Calculated properties

the reaction Ni(tmeda)Cl2* + O* → Ni(CH3N(CH3)CH2CHN(CH3)CH3)Cl2* + OH* on Ni(111) (tmeda: tetramethylethylenediamine) was studied in RPBE//rev-vdW-DF2 (remark: the barrier may be far too high, as the path may not begin at the reactant's lowest pose; only an estimate, as no saddle converged), where its activation barrier from the separately adsorbed reactants equals 2.37 eV.

HCOOH* → HCO* + OH* on Mo(110) precovered with 10.7 O atoms/nm² (1.12 nm² of surface per periodic cell) was studied in r2SCAN+rVV10//rev-vdW-DF2 (remark: the same calculation in rev-vdW-DF2 missed its lab check on clean surfaces' barriers; the layer has a lower arrangement that the search missed; the barrier may be far too high, as the path may not begin at the reactant's lowest pose; counts from the reactant's rearranged layer; the top may be too high, as its layer is in a higher form than the reactant's; any barrier to entering the layer is left out), where its energy of the transition state relative to the gas-phase reactant equals -0.87 eV.

Within rev-vdW-DF2, the activated complex for oxygen diffusion into the scandium-terminated (010) face of ScSi (axes c < a < b, the most weakly bound atom of an adsorbed layer of 10.3 O atoms/nm² (6 per cell), with the others left on the surface, between its most stable site on the surface and that up to 2.15 Å deep) (remark: the saddle leads to a state with another adatom moved) is found to have a height of O above the clean surface's top atoms of -0.54 Å, a distance from O to the nearest Si of 1.73 Å, a distance from O to the nearest Sc of 2.08 Å, a distance from O to the nearest other O of the layer of 2.50 Å and a Bader charge of O of -1.48 e.

Within HSE06 (partly with r2SCAN force constants) + T-matrix and Boltzmann transport, Al substituting for Zn (Al_Zn) in zincblende ZnSe (charge +1, defect conc. 1E20 cm-3, w/o free-carrier scattering) (remark: the same calculation in r2SCAN missed its lab check on dopants that give free carriers; the defect's scattering is probably a little low) is found to have a lattice thermal conductivity at 300 K (with only the defect's force-constant change) of 16.0 W/(m K).